Computed values

optPBE-vdW gives Sb substituting for Ge in Ca5GaGe2 [I4/mcm] (1 in 8) a mean density of states in a window of roughly ±0.4 eV centred on EF of 0.615 states/eV per atom.